1. second transition state in the aqueous acid hydrolysis of the Si-O bond of SiF₃-OSi(OH)₃ (a cluster model of SiO₂) by H₃O⁺, 4 further explicit waters, etchant at 1 mol/L, associative path; at this point: H transfer: B3LYP-D4/C-PCM d(Si–O) for the bond to the leaving group 1.642 angstrom, magnitude of the imaginary frequency ν‡ 480 cm-1
2. product complex of the gas-phase ligand exchange Cu(acac)2 + Si2H6 → CuH(acac) + CH3C(O)CHC(CH3)OSiH2SiH3, doublet; acac: acetylacetonate: ωB97X-D3(BJ) d(Si–O) for the bond formed by the reaction 1.70 angstrom, silicon-oxygen bond order from Mayer analysis for the bond that the reaction forms 1.08
3. the second transition state in the aqueous cleavage of the Si-O bond of Si(OH)3-OB(OH)3⁻ (a cluster model of borosilicate glass) by two HF, 3 further explicit waters, etchant at 1 mol/L, its parts already together, associative path; at this point: H transfer: B3LYP-D4/C-PCM d(Si–O) for the bond to the leaving group 1.702 angstrom, magnitude of the imaginary frequency ν‡ 519 cm-1
4. second transition state in the aqueous cleavage of the Si-O bond of Si(OH)F2-OSi(OH)3 (a cluster model of SiO2) by F⁻ with NH4⁺, 3 further explicit waters, etchant at 1 mol/L, its parts already together, associative path; at this point: Si-O forms: B3LYP-D4/C-PCM d(Si–O) for the bond to the leaving group 1.684 angstrom, magnitude of the imaginary frequency ν‡ 82 cm-1, bond-forming Si–O distance 2.604 angstrom, forming bond–leaving group bond angle 77 deg
5. fourth transition state in the aqueous cleavage of the Si-O bond of SiF₃-OSi(OH)₃ (a cluster model of SiO₂) by H₃PO₄, 6 further explicit waters, etchant at 1 mol/L, associative path; at this point: Si-O breaks and H transfer: B3LYP-D4/C-PCM d(Si–O) for the bond to the leaving group 2.850 angstrom, magnitude of the imaginary frequency ν‡ 44 cm-1
6. third intermediate in the aqueous cleavage of the Si-O bond of Si(C(CH3)3)(OH)2-OSiH3 (a cluster model of a low-k film or a silane's monolayer) by HF with H3O⁺, 3 further explicit waters, etchant at 1 mol/L, its parts already together, associative path; at this point: adduct: B3LYP-D4/C-PCM d(Si–O) for the bond to the leaving group 2.003 angstrom, internuclear separation R(Si–F) of the new bond 1.695 angstrom, angle between the newly bound group and the leaving group at the reaction center 169 deg
7. first transition state in the aqueous cleavage of the Si-O bond of Si(OH)2-O in the ring Si(OH)2O(SiH2O)3 (a cluster model of SiO2) by H3PO4 with H3O⁺, 3 further explicit waters, etchant at 1 mol/L, its parts already together, associative path; at this point: Si-O forms and H transfer: B3LYP-D4/C-PCM d(Si–O) for the bond to the leaving group 1.637 angstrom, magnitude of the imaginary frequency ν‡ 93 cm-1, bond-forming Si–O distance 2.107 angstrom, forming bond–leaving group bond angle 84 deg
8. second transition state in the aqueous cleavage of the Si-O bond of Si(CH2OH)(OH)2-OSiH3 (a cluster model of a low-k film or a silane's monolayer) by F⁻, 3 further explicit waters, etchant at 1 mol/L, associative path; at this point: Si-O breaks: B3LYP-D4/C-PCM d(Si–O) for the bond to the leaving group 2.396 angstrom, magnitude of the imaginary frequency ν‡ 120 cm-1